Simulation summary

- rhombohedral Tl₄Ce₃S₈ in R3̄m, No. 166: r2SCAN+rVV10 average volume per atom 30.5 A^3/atom
- trigonal RbNdCr₂O₈ in P3̄m1, No. 164: r2SCAN shifted to the HSE06 gap (remark: 4f levels left out) energy at which direct absorption first reaches 1 per micrometre 4.16 eV, calculated E_onset − E_g 0.08 eV, energy at which direct absorption first reaches 10 per micrometre 4.22 eV, α_dir(589 nm) 0.00 per μm, ideal solar conversion efficiency of a 0.5 micron thick PV cell without phonon-assisted absorption 0.0 %
- rocksalt HgSe: r2SCAN meta-GGA R(450 nm) 52 %, R(550 nm) 46 %, R(633 nm) 39 %, R(650 nm) 36 %
- orthorhombic TiNb₆Pt in Amm2, No. 38: r2SCAN meta-GGA elastic stiffness C11 270 GPa, elastic stiffness C12 154 GPa, elastic stiffness C13 138 GPa, elastic stiffness C22 247 GPa, elastic stiffness C23 134 GPa, elastic stiffness C33 277 GPa
- Sr2CuGe in P21/m: r2SCAN meta-GGA bulk modulus K 30 GPa
- rhombohedral Ti₄CrCo₁₀Ge₅ in R3̄m, No. 166: r2SCAN meta-GGA number of electrons in occupied 4s states per Ge atom 1.4, occupied Ge 4s band center relative to the Fermi level -10.22 eV, number of electrons in occupied 4p states per Ge atom 3.3, occupied Ge 4p band center relative to the Fermi level -4.57 eV
- orthorhombic CrNi₂Ir₂ in Immm, No. 71, recoil-free γ-ray resonance absorption by iridium-193: r2SCAN meta-GGA iridium isomer shift referenced to metallic iridium 1.09 mm/s
- monoclinic CuRuTeO₆ in C2/c, No. 15: r2SCAN+U formation enthalpy -1.04 eV per atom
- CsCaTiBr6 in C2: HSE06 hybrid DFT calculated band gap 2.66 eV
- monoclinic Au₈Zn₂Al in C2/m, No. 12: r2SCAN meta-GGA modulus of the aluminum nuclear quadrupole coupling e²Qq/h 7.67 MHz, highest nuclear quadrupole resonance frequency of aluminum 2.09 MHz
- orthorhombic Na₃Cu₄S₄ in Pbam, No. 55: r2SCAN meta-GGA mean Bader atomic volume of sodium 9.3 Å³, mean Bader atomic volume of copper 12.8 Å³, mean Bader atomic volume of sulfur 28.5 Å³
- orthorhombic Y₆Pd₂Zn in Immm, No. 71: r2SCAN meta-GGA ρ × λ (worst axis) 39.9 ×10⁻¹⁶ Ω m²
- orthorhombic Mn₃Fe in Pmmm, No. 47: r2SCAN+SOC μ₀M_spin 1.23 T
- Na3Sr2MoO6 in C2/m: r2SCAN+U calculated band gap 1.35 eV
- monoclinic Ce₃Pm₂HoN₆ in C2/m, No. 12: r2SCAN meta-GGA nearest-neighbour Ce–N distance 2.48 Å, nearest-neighbour Ho–N distance 2.48 Å, nearest-neighbour Pm–N distance 2.55 Å
- orthorhombic BaIn₄Te₇ in Pmn2₁, No. 31: r2SCAN+rVV10 energy above the convex hull 45 meV/atom, energy of cohesion 3.22 eV per atom, calculated density 5.55 g/cm³, ΔE_f with SOC -0.685 eV per atom